## amorphous WO<sub>3</sub> with 4.1 OH/nm² (model of the native oxide on W), reaction Ru(cymene)(chd) → Ru(cymene)* + chd (Ru(cymene)(chd) = (1,3-cyclohexadiene)(p-cymene)ruthenium), A = 1.46 nm² per cell
HSE06-D3(BJ)//r2SCAN+rVV10 results
remark: r2SCAN+rVV10 missed its lab check on barriers; a lower path may exist; from a constrained structure, not a true saddle; its electronic state is in doubt; one patch of a glass that a learned potential made
apparent activation energy relative to the separated reactants: 0.91 eV

## Ru(dmbd)(CO)3 adsorbed on Al-terminated RuAl(100) precovered with 4.3 C2H5 per nm², 1.61 nm² cell, dmbd: 2,3-dimethylbutadiene
rev-vdW-DF2 results
remark: this method missed its lab check on clean surfaces
E<sub>ads</sub> (negative if bound): -0.56 eV

## gas-phase dissociative ionization e⁻ + nPrOH → nPr + OH⁺ + 2 e⁻, parent molecule: 1-propanol
ωB97M-V//ωB97X-D3(BJ) results
reaction threshold energy from thermochemistry at 0 K: 16.95 eV

## gas-phase reaction CoCp2 + SiH(NH2)3 → CoHCp + Si(NH2)3(cyclo[CHCHCHCHCH]), second reactant: a molecular model of a hydride on nitride; surface modeled: silicon nitride
ωB97M-V//ωB97X-D3(BJ) results
remark: not checked against measurements; the saddle lies below the separated products; another of the model's groups binds in the highest saddle, which may lie too low
ΔH‡ (298 K, doublet path, vs. separated reactants): 111.5 kJ mol⁻¹

## the gas-phase dissociation AlMe(OAc)⁺ → AlMe⁺ + OAc
ωB97M-V//ωB97X-D3(BJ) results
remark: not checked against measurements
dissociation energy at 0 K: 6.03 eV

## slab model of the orthorhombic Pca21 HfO<sub>2</sub> (111) surface (free-standing, 3 cation layers), polar axis ∥ c, double-sided H<sub>2</sub>O adsorption at 4 per 45 Å² per face
HSE06 on r2SCAN+rVV10 geometries results
remark: this method missed its lab check; some molecules are loosely bound and turn easily; sensitive to the arrangement of H; the k-mesh can miss a band edge
bulk-based ionization potential (IP) of the positive polar face: 6.23 eV
ionization energy (IE) from the bulk VBM at the face with negative polarization charge: 8.78 eV

## amorphous InGaZnO4, O atom (bonded to 2 In and 1 Ga; 3.88 Å from the defect) at interstitial H (charge -1; as a hydroxyl; nearest metals Ga at 2.3 Å, Ga at 2.5 Å, Zn at 2.8 Å, In at 2.9 Å and In at 3.0 Å)
LAK on r2SCAN geometries results
remark: such values missed their lab check; a learned potential made the glass; it may ionize in a larger cell; metals trap two of the electrons, and in HSE06 such forms are almost never as stable as charge +1; includes a lasting rearrangement of the glass
electric quadrupole coupling constant C_Q of the O-17 nucleus: 4.92 MHz

## β-N<sub>4</sub>Si<sub>3</sub> [P6<sub>3</sub>/m], B-for-Si substitution (BSi), most favourable atomic arrangement for each defect charge
DFT-HSE06 results
remark: the supercell may bias an open shell's anisotropy; not checked against measurements
ΔE^f (q = 0, hydrostatic, ΔV/V<sub>0</sub> = -1.5%): -161 meV
ΔE^f (q = 0, hydrostatic, ΔV/V<sub>0</sub> = +1.5%): 151 meV
strain-induced shift in formation energy under -2% in-plane biaxial strain on (001), charge state q = 0: -242 meV
ΔE<sub>form</sub> (-1% strain, uniaxial stress ∥ [100], q = 0, most stable orientation): -36 meV
ΔE<sub>form</sub> (+1% strain, uniaxial stress ∥ [100], q = 0, most stable orientation): 17 meV